Q: What does rev-vdW-DF2//r²SCAN+rVV10 give for the etch step (*Ge)3GeBr + HF(g) → (*Ge)2GeBrF + *GeH (HF breaking the Ge-Ge back bond) on Ge(111), with one Br on each top Ge atom (1.25 nm² cell) (remark: not checked against measurements)?
A: The adsorption energy E$_{ads}$ before reaction (negative = exothermic) is -0.17 eV and the reaction energy at the most favourable site found (product relative to separated reactants) is 1.16 eV.

Q: What does RPBE//r²SCAN+rVV10 give for the reaction NH2* + H2S → SH* + NH3 (surface group's replacement) on amorphous Si3N4 with 4.3 NH2 and 4.3 NH per nm² (1.16 nm² supercell) (remark: not checked against measurements; one patch of a glass that a learned potential made)?
A: The adsorption energy E$_{ads}$ of the reactant (negative = exothermic) is -0.01 eV and the reaction energy at the best site found, after byproduct desorption and relative to the separated reactants is -0.15 eV.

Q: What does HSE06-D3(BJ)//r²SCAN+rVV10 with a ωB97M-V cluster correction give for the reaction GaCl3(g) → GaCl2* + Cl* (dissociative adsorption) at the two atoms of one dimer (bare Si and bare Si) on otherwise H-covered Si(001) with a (2×1) reconstruction (2.36 nm² surface cell) (remark: not checked against measurements)?
A: The E$_{ads}$ before reaction (negative = bound) is -1.76 eV.

Task: estimate the rev-vdW-DF2//r²SCAN+rVV10 result for the ligand transfer O* + CH3COCl → O-CO(CH3)* + Cl*, which hands Cl to a top Hf atom (originally bonded to 6 O) on bare m-HfO$_{2}$($\bar{1}$11) surface (1.31 nm² surface cell) (remark: not checked against measurements).
Answer: E$_{ads}$ before reaction (negative = bound) -0.93 eV and energy of reaction, separated reactants to product -2.53 eV

Task: estimate the RPBE//r²SCAN+rVV10 result for the etch step (*O)2SiF2 + SF4(g) → (*O)SiF3 + *OSF3 (SF4 breaking the Si-O back bond; once the site has reacted with 1 HF) on OH-terminated amorphous SiO$_{2}$ (4.1 OH nm⁻²) (reacting Si: initial d(Si-F) = 1.57, 1.58 Å, d(Si-O) = 1.59, 1.61 Å, 1.61 Å bond broken, 1.45 nm² supercell) (remark: not checked against measurements; one patch of a glass that a learned potential made; one site of one small amorphous model; the surface is metastable, as it has a lower form).
Answer: adsorption energy E$_{ads}$ before reaction (negative = exothermic) 0.02 eV, relative energy of the product (separated reactants = 0) 0.29 eV and reaction energy at the most favourable site found (product relative to separated reactants) -0.13 eV

Task: estimate the r²SCAN+rVV10 result for the etch step *NH + HF(g) → F (on 1 Ti) + *NH-H (HF splitting its H-F bond) on TiN(111), with a full layer of NH in the places of the next N (0.93 nm² surface cell) (remark: not checked against measurements).
Answer: E$_{ads}$ before reaction (negative = bound) -0.50 eV

Task: estimate the r²SCAN+rVV10 result for the ligand transfer F* + Zn(CH3)2 → CH3* + ZnF(CH3), which hands CH3 to a top Al atom (originally bonded to 2 O and 2 F) on fluorinated α-Al$_{2}$O$_{3}$ (0001) surface with an F coverage of 10.2 nm⁻² (1.37 nm² surface cell) (remark: not checked against measurements; the starting site has a lower form).
Answer: E$_{ads}$ before reaction (negative = bound) -0.69 eV, energy of reaction between the separated reactants and the separated products 0.56 eV, reaction energy from the separated reactants to the adsorbed products, before desorption -0.63 eV and E$_{des}$ of the gaseous product 1.20 eV

Task: estimate the HSE06-D3(BJ)//r²SCAN+rVV10 result for the reaction O-H* + Si2Cl6 → O-Si(SiCl3)Cl2* + HCl (first ligand exchange; SiCl3 = trichlorosilyl) on 4H-SiC(0001) with one OH group on each top-layer Si (0.98 nm² supercell) (remark: not checked against measurements; on the hexagonally stacked one of this polytype's two terraces).
Answer: adsorption energy E$_{ads}$ of the reactant (negative = exothermic) -0.62 eV, net energy change from isolated reactants to isolated products -0.28 eV, reaction energy at the best site found, after byproduct desorption and relative to the separated reactants -0.41 eV, reaction energy from isolated reactants to adsorbed products (before desorption) -0.51 eV and gaseous product desorption energy 0.23 eV

Q: What does r²SCAN+rVV10 give for the reaction SiH(NMe2)3 → SiH(NMe2)2* + NMe2* (dissociative adsorption) on bare wz-ZnO(10$\bar{1}$0) surface (1.34 nm² surface cell) (remark: not checked against measurements)?
A: The E$_{ads}$ before reaction (negative = bound) is -2.46 eV, the product energy referenced to the separated reactants is -2.13 eV and the reaction energy relative to the separated reactants, product at the best site found is -2.66 eV.

Q: What does ωB97M-V//r²SCAN+rVV10 give for the reaction (O)2Ti(NMe2)2* + H2O → (O)2Ti(NMe2)(OH)* + HNMe2 (co-reactant's ligand exchange; following O-H* + Ti(NMe2)4 → O-Ti(NMe2)3* + HNMe2 and then O-H* + O-Ti(NMe2)3* → (O)2Ti(NMe2)2* + HNMe2; the grafted Ti is bonded to two O of the surface) on hydroxylated anatase-phase TiO$_{2}$ (001), terminal OH site density 4.7 per nm² (1.28 nm² surface cell) (remark: not checked against measurements; other bonds change too; the starting fragment isn't quite the equation's)?
A: The E$_{ads}$ before reaction (negative = bound) is -0.91 eV.

Task: estimate the rev-vdW-DF2//r²SCAN+rVV10 result for the etch step (*Ge)(*Si)(*SiH)GeH + HF(g) → (*Ge)(*Si)GeHF + *SiH2 (HF breaking the Ge-Si dimer bond) on Si0.5Ge0.5(100)-(2×1), with one H on each dimer atom (at the Ge that starts bonded to H at 1.54, Si at 2.40, Si at 2.46 and Ge at 2.44 Å, whose 2.46 Å bond breaks, 1.22 nm² cell) (remark: not checked against measurements; one random arrangement of the alloy).
Answer: adsorption energy E$_{ads}$ before reaction (negative = exothermic) -0.20 eV and relative energy of the product (separated reactants = 0) -0.43 eV

Task: estimate the HSE06-D3(BJ)//r²SCAN+rVV10 result for the etch step SF4(g) → F (on 2 In) + SF3 (on 1 O) (SF4 breaking its S-F bond) on clean (111) face of In$_{2}$O$_{3}$ in the bixbyite structure (1.78 nm² surface cell) (remark: not checked against measurements).
Answer: adsorption energy E$_{ads}$ before reaction (negative = exothermic) -0.54 eV and relative energy of the product (separated reactants = 0) -1.87 eV

Task: estimate the r²SCAN+rVV10 result for the ligand transfer F* + SiBr4 → Br* + SiFBr3, which hands Br to a top Hf atom (originally bonded to 6 F) on HfF4(100) (1.52 nm² cell) (remark: not checked against measurements).
Answer: E$_{ads}$ before reaction (negative = bound) -0.62 eV, reaction energy from the separated reactants to the adsorbed products, before desorption -0.76 eV and energy of reaction from isolated reactants to desorbed products, with the surface in its most stable structure found -0.31 eV

Q: What does RPBE//r²SCAN+rVV10 give for the reaction Zr(NMe2)4 → Zr(NMe2)3* + NMe2* (dissociative adsorption) on bare m-ZrO$_{2}$($\bar{1}$11) (1.33 nm² supercell) (remark: not checked against measurements)?
A: The adsorption energy E$_{ads}$ of the reactant (negative = exothermic) is 0.01 eV and the ΔE from the isolated reactants to the product at the lowest-energy site found is -0.45 eV.

Q: What does HSE06-D3(BJ)//r²SCAN+rVV10 give for the etch step CHF3(g) → CHF2 (on 1 O) + F (on 1 Ga), with the surface's O-Ga parted (CHF3 breaking its C-F bond) on adsorbate-free amorphous InGaZnO$_{4}$ (1.16 nm² surface cell) (remark: not checked against measurements; one patch of a glass that a learned potential made)?
A: The E$_{ads}$ before reaction (negative = bound) is -0.62 eV and the energy of reaction, separated reactants to product is -1.86 eV.